Computed values

Within r2SCAN+rVV10, Ag2 Na2 Np1 Te4 (C2/m, no. 12) is found to have a mean electron mass of 4.00 electron masses.
Within r2SCAN+U, Rb2CoO3 (Cmce) is found to have a mean electron mass of 23.00 electron masses.